Computed values

the product complex of the gas-phase ligand exchange W((CH3)3CN)2(N(CH3)2)2 + BH3 → WH((CH3)3CN)2(N(CH3)2) + BH2N(CH3)2 (S = 0) was studied in ωB97X-D3(BJ), where its B-N bond distance (bond that forms during the reaction) equals 1.58 Å and its MBO of the B–N bond that forms in the reaction equals 0.76. the first intermediate in the aqueous cleavage of the B-N bond of B(NH2)2-NHB(NH2)2 (a cluster model of boron nitride) by HF2⁻ (3 further explicit waters, etchant at 1 mol/L, associative path; at this point: adduct) was studied in B3LYP-D4/C-PCM, where its B–N(leaving group) distance equals 1.498 Å, its B–F distance to the incoming group equals 1.468 Å and its ∠(new bond, bond to LG) equals 111 deg. Within B3LYP-D4/C-PCM, the fourth intermediate in the aqueous cleavage of the B-N bond of B(NH2)2-NHB(NH2)2 (a cluster model of boron nitride) by HF with H3O⁺ (3 further explicit waters, etchant at 1 mol/L, its parts already together, associative path; at this point: adduct) is found to have a B–N(leaving group) distance of 1.592 Å, a B–F distance to the incoming group of 1.428 Å and a ∠(new bond, bond to LG) of 106 deg.